Compound & Symmetry & Method & Average volume per atom [Å^3/atom] \\
\hline
orthorhombic Ga3Nb10Sn3 & Fmm2, orthorhombic & DFT-r2SCAN & 18.0 \\
tetragonal In2La2Sc & P4/mbm, tetragonal & DFT-r2SCAN & 31.2 \\